crystal & space group & functional & result \\
\hline
Ba3Cu2Al7 & R-3m & r2SCAN meta-GGA & permittivity at 633 nm (ε1) -6.4; permittivity at 633 nm (ε2) 21 \\
tetragonal Ag8Te & No. 139 & r2SCAN meta-GGA & energy of formation 0.02 eV/atom \\
BaPdGe2 & R-3m & r2SCAN meta-GGA & absorption of a small sphere in water (400 to 700 nm) 17 μm²/μm³; absorption of a small sphere in water (700 to 1350 nm) 7.2 μm²/μm³ \\
Nb5Mo4Zn & P4/mmm & r2SCAN meta-GGA & colour CIELAB (L*) 82; colour CIELAB (a*) 2; colour CIELAB (b*) 3; colour CIELAB (C*) 3 \\
tetragonal Cu5Zn2Si & No. 139 & r2SCAN meta-GGA & plasma frequency 7.97 eV; rms Fermi velocity 11.0 ×10⁵ m/s; resistivity times mean free path 8.75 ×10⁻¹⁶ Ω m²; lowest plasma frequency 7.89 eV; highest plasma frequency 8.00 eV; resistivity times mean free path along best axis 8.62 ×10⁻¹⁶ Ω m² \\
tetragonal La2Ir4AgGe3 & No. 115 & r2SCAN meta-GGA & energy of formation -0.69 eV/atom \\
monoclinic Ca4Nb2O9 & No. 14 & r2SCAN meta-GGA & shear modulus 71.2 GPa; Young's modulus 181 GPa; Poisson ratio 0.27; density 4.25 g/cm³; hydrostatic bulk modulus 130 GPa; universal anisotropy index 0.03 \\
orthorhombic LiLa2InS5 & No. 36 & r2SCAN meta-GGA & nearest neighbours (Li–S) 2.33 Å; nearest neighbours (In–S) 2.45 Å; nearest neighbours (La–S) 2.94 Å \\
monoclinic IrHBr4 & No. 15 & r2SCAN+rVV10 & hole density of states mass 6.6 m_e; effective density of valence states at 300 K 4.3e+20 per cm³; distance to the next valence band 0.00 eV \\
monoclinic Cu2AsS3 & No. 9 & r2SCAN meta-GGA & resistivity times mean free path along worst axis 33.7 ×10⁻¹⁶ Ω m² \\
tetragonal Ru4PdGa5 & No. 123 & r2SCAN meta-GGA & plasma frequency 5.62 eV; rms Fermi velocity 5.09 ×10⁵ m/s; resistivity times mean free path 9.78 ×10⁻¹⁶ Ω m²; lowest plasma frequency 4.04 eV; highest plasma frequency 6.27 eV; resistivity times mean free path along best axis 7.66 ×10⁻¹⁶ Ω m² \\
trigonal LiLaPd2Ge2 & No. 164 & r2SCAN meta-GGA & nearest neighbours (Pd–Ge) 2.51 Å; nearest neighbours (Li–Pd) 2.66 Å; nearest neighbours (La–Ge) 3.16 Å \\
monoclinic BaLa4Te5 & No. 12 & r2SCAN+rVV10 & shear modulus 25.3 GPa; Young's modulus 65.6 GPa; Poisson ratio 0.30; density 6.28 g/cm³; hydrostatic bulk modulus 53.6 GPa; universal anisotropy index 3.9 \\
tetragonal K2NiCl4 & No. 139 & r2SCAN+U+rVV10 & electron density of states mass 4.4 m_e; effective density of conduction states at 300 K 2.3e+20 per cm³; distance to the next conduction band of its spin 0.35 eV; hole mass 3.1 m_e; hole density of states mass 3.2 m_e; effective density of valence states at 300 K 1.4e+20 per cm³ \\
hexagonal Ti4AlGeC2 & No. 187 & r2SCAN meta-GGA & mean Bader charge (Ti) 1.49 e; mean Bader charge (Al) -0.83 e; mean Bader charge (Ge) -1.02 e; mean Bader charge (C) -2.05 e \\
monoclinic TlYBeF6 & No. 11 & r2SCAN meta-GGA & electron mass (along b) 0.69 m_e; electron mass (at 7° from the normal to the ab plane) 1.0 m_e; electron mass (at 7° from a) 1.6 m_e \\